First-principles data

- ZnBa₂SO₆ in R3̄m, no. 166: PBEsol (remark: doubtful) directionally averaged hole effective mass (harmonic mean) 2.204 mₑ
- C₁₆H₂₄I₄CuN₂ in C2, no. 5: HSE06+D3 cell volume per atom 12.5 Å³/atom
- C₆H₈N₂O₂ in P2₁/c, no. 14, under an applied pressure of 2 GPa: r²SCAN+rVV10 me* 2.34 mₑ
- CoGe2F6 in P-1, on the lattice of CrGe2F6: r²SCAN+rVV10 net spin moment 0.33 Bohr magnetons per atom